DFT results

With PBEsol, we obtain for GaAl2As3 in No. 119 a VRH shear modulus G of 40.49 GPa, an E_VRH of 102.1 GPa, a Hill-averaged Poisson ratio of 0.261, a HV (empirical estimate) of 6.114 GPa and a longitudinal wave velocity of the polycrystalline aggregate of 5.449 km s⁻¹. Calculations on In5GaAs5Sb in P3m1 with PET-MAD-S 1.6 (machine-learned potential) yield a VRH shear modulus G of 26.04 GPa, an E_VRH of 67.32 GPa, a C11 of 88.53 GPa, a C12 of 38.98 GPa, a C13 of 30.22 GPa and a C33 of 112.4 GPa. With LDA, we obtain for GeSSe in No. 156 a VRH shear modulus G of 18.14 GPa, an E_VRH of 47.74 GPa, a C11 of 113.6 GPa, a C12 of 64.76 GPa, a C13 of 22.23 GPa and a C33 of 34.87 GPa. In the lab, TiPbO3 (Pm-3m) shows a C11 of 234 GPa (cubic paraelectric, 783 K) and a C44 of 62 GPa (cubic paraelectric, 783 K). In the lab, TiPbO3 (P4mm) shows a Young's modulus of 81 GPa (298 K). Calculations on cubic TiPbO3 with PBE yield a VRH shear modulus G of 95.26 GPa, an E_VRH of 243.2 GPa, a C11 of 292.0 GPa, a C12 of 125.9 GPa and a C44 of 104.4 GPa. With SevenNet-0 (machine-learned potential), we obtain for SnSc2O5 in No. 63 a VRH shear modulus G of 55.94 GPa, an E_VRH of 149.0 GPa, a Hill-averaged Poisson ratio of 0.332, a longitudinal wave velocity of the polycrystalline aggregate of 7.152 km s⁻¹, a transverse sound velocity vt of the polycrystalline aggregate of 3.587 km s⁻¹ and an elastic Debye temperature θD of 499.6 K. With PET-OMat-S (machine-learned potential), we obtain for W2NiPt in Pmm2 a VRH shear modulus G of 98.21 GPa, an E_VRH of 262.3 GPa, a Hill-averaged Poisson ratio of 0.335, a longitudinal wave velocity of the polycrystalline aggregate of 4.737 km s⁻¹, a transverse sound velocity vt of the polycrystalline aggregate of 2.358 km s⁻¹ and an elastic Debye temperature θD of 322.2 K. Calculations on Ga2InN3 in No. 119 with PBEsol yield a VRH shear modulus G of 82.50 GPa, an E_VRH of 212.5 GPa, a C11 of 304.4 GPa, a C12 of 59.09 GPa and a C13 of 135.4 GPa. With SevenNet-l3i5 (machine-learned potential), we obtain for AlTaN2 in No. 164 a VRH shear modulus G of 169.5 GPa, an E_VRH of 424.2 GPa, a C11 of 583.5 GPa, a C12 of 191.4 GPa, a C13 of 71.27 GPa and a C33 of 724.3 GPa.